First-principles data

We ran r2SCAN ΔSCF on r2SCAN+rVV10 geometries on a surface Pd atom (bonded to 9 Pd, and to O of the adsorbate; 0.1 Å above the adsorbate-free surface's top heavy atom) beside intact adsorbed MeOH on bare (111)-oriented palladium surface (adsorption density 0.95 nm⁻²) and found that its core-level Pd 3d5/2 binding energy (from the Fermi level, calibrated to one measured line) is 334.97 eV, its core-level Pd 3d5/2 binding-energy shift (relative to the substrate's own line) is -0.11 eV, its initial-state part of the Pd 3d5/2 shift (relative to the substrate's own line) is -0.09 eV and its final-state (screening) part of the Pd 3d5/2 shift (relative to the substrate's own line) is -0.02 eV.